Compound; Space group; System; Method; Average lattice thermal conductivity at 300 K from the Boltzmann transport equation with a machine-learned potential [W/m·K]; Lattice thermal conductivity along the most conductive direction at 300 K from the Boltzmann transport equation with a machine-learned potential [W/m·K]; Smallest principal value of the MLIP-based BTE lattice thermal conductivity tensor at 300 K [W/m·K]; max-to-min anisotropy ratio of the phonon thermal conductivity at 300 K from BTE calculations with a machine-learned force field; Mean lattice contribution to the thermal conductivity at 300 K with all elements monoisotopic (Boltzmann equation, machine-learnt potential) [W/m·K]; Mean relative phonon linewidth at 300 K (BTE, machine-learning potential) [%]; experimental value
Ba₃Hf₂O₇; #139; temperature: 300; Boltzmann equation in PET-MAD, on a structure that the potential relaxed and DFT didn't; 4.38; 5.17; 2.80; 1.85; 4.39; 2.61; -
zircon LuVO₄; -; temperature: 300, grain: 20; Boltzmann equation in PET-MAD, on a structure that the potential relaxed and DFT didn't; 6.66; 8.58; 5.70; 1.50; 6.67; 2.21; thermal conductivity 8 W/(m K) (single crystal, along c, undoped, approximate literature average)